Task: estimate the DFT-PBE result for Fe2CoPd (space group P4/mmm, No. 123).
Answer: min. optical phonon freq. at Γ (imag. as negative) 113.5 cm^-1

Task: estimate the MACE-MPA-0 (machine-learned potential) result for ZnSiN2 (space group P3m1, No. 156).
Answer: min. optical phonon freq. at Γ (imag. as negative) 162.0 cm^-1

Task: estimate the SevenNet-0 (machine-learned potential) result for Hf3ZrTi2N6 (space group C2/m, No. 12).
Answer: min. optical phonon freq. at Γ (imag. as negative) 94.90 cm^-1

Task: estimate the PET-OMat-S (machine-learned potential) result for Y2Sc3N5 (space group I4/mmm).
Answer: min. optical phonon freq. at Γ (imag. as negative) 118.4 cm^-1

Q: What does SevenNet-l3i5 (machine-learned potential) give for ordered In0.5Ga0.5Sb (space group P3m1, No. 156)?
A: The min. optical phonon freq. at Γ (imag. as negative) is 35.51 cm^-1.

Task: estimate the PET-MAD-S 1.6 (machine-learned potential) result for Hf3TiC4 (space group P4/mmm).
Answer: min. optical phonon freq. at Γ (imag. as negative) 102.0 cm^-1

Task: estimate the PET-OMat-S (machine-learned potential) result for MnFe2Co2 (space group Immm).
Answer: min. optical phonon freq. at Γ (imag. as negative) 102.1 cm^-1

Q: What does DFT-PBEsol give for ordered InP0.6As0.4 (space group R3m, No. 160)?
A: The min. optical phonon freq. at Γ (imag. as negative) is 33.80 cm^-1.

Task: estimate the PET-OMAD-S (machine-learned potential) result for SrZrAl2Ge2 (space group Imm2, No. 44).
Answer: min. optical phonon freq. at Γ (imag. as negative) 34.77 cm^-1

Task: estimate the DFT-PBEsol result for Ti2SnN3Br (space group P4/mmm, No. 123).
Answer: min. optical phonon freq. at Γ (imag. as negative) 73.50 cm^-1

Q: What does PBE+D3(BJ) give for HfZrP2Cl2 (space group Pm)?
A: The min. optical phonon freq. at Γ (imag. as negative) is 91.04 cm^-1.

Q: What does DFT-PBEsol give for AgCuAl3 (space group P3m1, No. 156)?
A: The min. optical phonon freq. at Γ (imag. as negative) is 94.31 cm^-1.

Task: estimate the PET-OMAD-S (machine-learned potential) result for ZrSnS4 (space group Imma, No. 74).
Answer: min. optical phonon freq. at Γ (imag. as negative) 36.16 cm^-1

Q: What does DFT-PBEsol give for TaNb2P3 (space group Cc, No. 9)?
A: The min. optical phonon freq. at Γ (imag. as negative) is 129.9 cm^-1.

Q: What does PET-OMat-S+D3(BJ) (machine-learned potential) give for Mg2SnSiN4 (space group I-4, No. 82)?
A: The min. optical phonon freq. at Γ (imag. as negative) is 222.5 cm^-1.

Q: What does MACE-MPA-0 (machine-learned potential) give for Mg2PCl (space group P-6m2, No. 187)?
A: The min. optical phonon freq. at Γ (imag. as negative) is 104.8 cm^-1.

Task: estimate the PBEsol+D3 result for MgSn3O4 (space group Amm2, No. 38).
Answer: min. optical phonon freq. at Γ (imag. as negative) 76.39 cm^-1

Q: What does PET-OMat-S (machine-learned potential) give for MnNiS2 (space group R-3m, No. 166)?
A: The min. optical phonon freq. at Γ (imag. as negative) is 130.0 cm^-1.

Q: What does SevenNet-l3i5 (machine-learned potential) give for FeNi3B4 (space group Amm2) (remark: doubtful: it relaxed to a cell whose proportions differ from the given one's by over 8%)?
A: The min. optical phonon freq. at Γ (imag. as negative) is 106.9 cm^-1.

Task: estimate the PET-OMAD-S (machine-learned potential) result for Ru2ZnSi (space group P4/mmm, No. 123).
Answer: min. optical phonon freq. at Γ (imag. as negative) 109.9 cm^-1

Q: What does SevenNet-0 (machine-learned potential) give for FePtGa2 (space group P4/mmm)?
A: The min. optical phonon freq. at Γ (imag. as negative) is 77.12 cm^-1.

Task: estimate the PET-OMAD-S+D3(BJ) (machine-learned potential) result for W3MoS7Te (space group Cm, No. 8).
Answer: min. optical phonon freq. at Γ (imag. as negative) 45.96 cm^-1

Q: What does PET-MAD-S 1.6 (machine-learned potential) give for Ti4VN5 (space group Immm)?
A: The min. optical phonon freq. at Γ (imag. as negative) is -96.39 cm^-1.

Q: What does PET-OMat-S (machine-learned potential) give for InAlS3 (space group R3c, No. 161)?
A: The min. optical phonon freq. at Γ (imag. as negative) is 82.68 cm^-1.

Task: estimate the DFT-PBEsol result for In2Ga2AlP5 (space group Cm, No. 8).
Answer: min. optical phonon freq. at Γ (imag. as negative) 59.84 cm^-1

Q: What does PET-MAD-S 1.6 (machine-learned potential) give for AuCuSn2 (space group Pnnm)?
A: The min. optical phonon freq. at Γ (imag. as negative) is 31.38 cm^-1.

Task: estimate the PET-OMat-S (machine-learned potential) result for ReCoP (space group Pnma, No. 62).
Answer: min. optical phonon freq. at Γ (imag. as negative) 123.2 cm^-1

Task: estimate the PBE+D3(BJ) result for ordered InSe0.5S0.5 (space group P63mc, No. 186).
Answer: min. optical phonon freq. at Γ (imag. as negative) 19.75 cm^-1

Task: estimate the DFT-PBEsol result for SrCd2PSb (space group P3m1).
Answer: min. optical phonon freq. at Γ (imag. as negative) 56.86 cm^-1

Task: estimate the DFT-PBEsol result for ZrPtSi2 (space group Pmc21, No. 26).
Answer: min. optical phonon freq. at Γ (imag. as negative) -40.55 cm^-1

Q: What does EAM (force field) give for Fe2Ni3 (space group C2/m)?
A: The min. optical phonon freq. at Γ (imag. as negative) is 209.0 cm^-1.

Q: What does PET-OMAD-S+D3(BJ) (machine-learned potential) give for Hf3S4Se2 (space group C2/m, No. 12)?
A: The min. optical phonon freq. at Γ (imag. as negative) is 55.39 cm^-1.